First-principles data

1. clean Si(100)-p(2×2) with buckled dimers, N atom (bonded to 2 C and Ti, and to Si of the surface; one of 2 alike) of intact adsorbed Ti(NMe2)4, θ = 0.85 nm⁻²: r2SCAN ΔSCF on r2SCAN+rVV10 geometries (remark: its lab check passed, but had no case like this; partly dissociated, with a bond stretched by over 18%) N 1s core ionization energy (relative to the vacuum level of the surface with no adsorbate, calibrated using one experimental peak) 404.24 eV
2. amorphous Si3N4 surface with 4.3 NH2 and 4.3 NH groups per nm², surface N atom (bonded to H and Si, and to Hf of the adsorbate; 0.7 Å below the adsorbate-free surface's top heavy atom) beside reacted HfI4 (split into HfI3 (on N) and I (on Si)), θ = 0.86 nm⁻²: r2SCAN ΔSCF on r2SCAN+rVV10 geometries (remark: its lab check passed, but had no case like this; one small patch, and a learned potential made the glass; the surface is metastable, as it has a lower form; other products may be lower) N 1s core ionization energy (relative to the vacuum level of the surface with no adsorbate, calibrated using one experimental peak) 400.51 eV, binding energy offset of the nitrogen 1s photoemission peak from the substrate's own peak -0.51 eV, initial-state contribution to the substrate-referenced nitrogen 1s binding-energy shift -0.26 eV, core-hole screening contribution to the N 1s BE shift relative to the substrate signal -0.25 eV
3. α-cristobalite SiO2(101) with 4.9 single silanols per nm², N atom (in C6H18N3Si; bonded to 2 C and Si; one of 2 alike) of the adsorbed product of the step O-H* + SiH(NMe2)3 → O-Si(NMe2)3* + H2, coverage 0.61 per nm²: HSE06 ΔSCF on r2SCAN+rVV10 geometries (remark: its lab check passed, but had no case like this; the product may have lower forms) N 1s core ionization energy (relative to the vacuum level of the surface with no adsorbate, calibrated using one experimental peak) 404.02 eV
4. bare Ru(0001), N atom (in C8H24N4Ta; bonded to 2 C and Ta; N-C 1.44 to 1.46 Å, N-Ta 2.05 Å) of reacted Ta(NMe2)5 (split into C8H24N4Ta (on Ru) and C2H6N (on Ru)), coverage 0.99 per nm²: RPBE ΔSCF on r2SCAN+rVV10 geometries (remark: its lab check passed, but had no case like this; other products may be lower) N 1s core-level binding energy relative to EF (calibrated against one experimental peak) 398.01 eV
5. HfO2(-111) (monoclinic, hydroxylated, 2.3 terminal OH nm⁻² + 2.3 bridging OH nm⁻²), N atom (in C6H18HfN3; bonded to 2 C and Hf) of reacted Hf(NMe2)4 (split into C6H18HfN3 (on Hf and O) and C2H7N (with H from the slab, with no bond to the surface)), θ = 0.76 nm⁻²: PBEsol ΔSCF on r2SCAN+rVV10 geometries (remark: its lab check passed, but had no case like this; other products may be lower) N 1s core ionization energy (relative to the vacuum level of the surface with no adsorbate, calibrated using one experimental peak) 402.77 eV
6. pristine RuAl (110) facet, N atom (in C6H18N3Sn; bonded to 2 C and Sn; one of 2 alike) of reacted Sn(NMe2)4 (split into C6H18N3Sn (on Al and Ru) and C2H6N (on Al and Ru)), θ = 1.00 nm⁻²: PBEsol ΔSCF on r2SCAN+rVV10 geometries (remark: its lab check passed, but had no case like this; other products may be lower) N 1s core-level binding energy relative to EF (calibrated against one experimental peak) 397.79 eV
7. pristine AlN (10-10) facet, surface N atom (bonded to 3 Al, and to Ga of the adsorbate; 0.1 Å above the adsorbate-free surface's top heavy atom; one of 2 alike) beside reacted GaMe3 (split into CH3Ga (on Al and N) and 2 × CH3 (on Al)), θ = 1.08 nm⁻²: PBEsol ΔSCF on r2SCAN+rVV10 geometries (remark: its lab check passed, but had no case like this; other products may be lower) N 1s core ionization energy (relative to the vacuum level of the surface with no adsorbate, calibrated using one experimental peak) 401.48 eV, binding energy offset of the nitrogen 1s photoemission peak from the substrate's own peak 0.13 eV
8. pristine GaN (10-10) facet, surface N atom (bonded to 3 Ga, and to Mo of the adsorbate; 0.1 Å above the adsorbate-free surface's top heavy atom; one of 2 alike) beside the adsorbed product of the step MoO2Cl2 → MoO2Cl* + Cl*, θ = 1.01 nm⁻²: PBEsol ΔSCF on r2SCAN+rVV10 geometries (remark: its lab check passed, but had no case like this; the product may have lower forms) N 1s core ionization energy (relative to the vacuum level of the surface with no adsorbate, calibrated using one experimental peak) 402.27 eV, binding energy offset of the nitrogen 1s photoemission peak from the substrate's own peak 0.19 eV